Task: estimate the optB88-vdW//rev-vdW-DF2 result for atomic N coadsorbed with 12.6 preadsorbed NH per nm² on Mo(321) (1.11 nm² cell) (remark: the same calculation in rev-vdW-DF2 missed its lab check on clean surfaces).
Answer: formation energy relative to NH₃(g) and H₂(g) -0.53 eV and change in E_ads with respect to the pristine surface (positive = less strongly bound) 0.36 eV

Task: estimate the RPBE//rev-vdW-DF2 result for NH2 adsorbed on Ru(0001) precovered with 13.8 O per nm² (1.02 nm² cell) (remark: the same calculation in rev-vdW-DF2 missed its lab check on clean surfaces; the layer rearranges into a higher form than its reference, and a lower one may exist).
Answer: formation energy relative to NH₃(g) and H₂(g) 1.22 eV and change in E_ads with respect to the pristine surface (positive = less strongly bound) 1.40 eV

Task: estimate the optB88-vdW//rev-vdW-DF2 result for cyclo[CCCH2CHCHCHCHCH] adsorbed on Rh(100) (remark: the same calculation in rev-vdW-DF2 missed its lab check).
Answer: formation energy relative to CH₄(g) and H₂(g) 7.03 eV